First-principles data

Formula	Functional	Remark	Formation energy (against Al(s), CH4(g) and H2(g)) [eV]
Al(C2H5)2 adsorbate on the aluminum-terminated (001) face of θ-CuAl2	rev-vdW-DF2	this method missed its lab check	2.17